Simulation summary

* Mg4Ta2O9 (P3c1): MACE-MPA-0 (machine-learned potential) energy of formation -2.97 eV per atom
* Sr2CdBi2 (Cmc21): r²SCAN energy of formation -0.89 eV per atom
* MgGe2 (R-3m): r2SCAN-L energy of formation -0.03 eV per atom
* Ti4MnSe8 (R-3m): rev-vdW-DF2 (remark: doubtful: it includes the strain energy of another functional's geometry) energy of formation -1.03 eV per atom
* Mg4BiSe2Cl (I4/mmm): MACE-MPA-0 (machine-learned potential) energy of formation -0.90 eV per atom
* C6H8N2O4S (P21/m): r2SCAN+D4 energy of formation -0.51 eV per atom
* C12H10Br2CdN2O4 (P-1): MS2 (remark: doubtful: it includes the strain energy of another functional's geometry) energy of formation -0.39 eV per atom
* Sc2IrNi2Pt (C2/c): PET-OMat-S (machine-learned potential) energy of formation -0.75 eV per atom
* CoNiPd2 (P-6m2): HSE energy of formation -0.19 eV per atom
* Ga7P2N4Sb (R3m): r2SCAN+SOC (remark: doubtful: it includes the strain energy of another functional's geometry) energy of formation -0.22 eV per atom
* RuPtAl2 (Fmm2): r2SCAN+rVV10 (remark: doubtful: it includes the strain energy of another functional's geometry) energy of formation -0.98 eV per atom
* Sr4Cd5La (P4/mmm): r2SCAN+rVV10 energy of formation -0.34 eV per atom